r2SCAN meta-GGA predicts that Ba3MgSn2O9 (space group P-3m1) has a calculated fundamental gap including spin–orbit effects of 0.00 eV.
HSE06 hybrid DFT predicts that Bi₂SnLa₄Se (space group P2/m) has a calculated fundamental gap including spin–orbit effects of 0.00 eV.
HSE06 hybrid DFT gives RhGaInS₄ (space group Imma) a calculated fundamental gap including spin–orbit effects of 0.00 eV.
r2SCAN meta-GGA gives Sc₈CTe₃Se₃ (space group R3̄m) a calculated fundamental gap including spin–orbit effects of 0.00 eV.
r2SCAN meta-GGA gives Fe5Co6Ir (space group Cmmm) a calculated fundamental gap including spin–orbit effects of 0.00 eV.
r2SCAN meta-GGA gives Au₃RhSc₄ (space group Pmmm) a calculated fundamental gap including spin–orbit effects of 0.00 eV.
r2SCAN meta-GGA predicts that YPd9Au2 (space group P4/mmm) has a calculated fundamental gap including spin–orbit effects of 0.00 eV.
r2SCAN meta-GGA predicts that IrFe₁₄Ge (space group Cmmm) has a calculated fundamental gap including spin–orbit effects of 0.00 eV.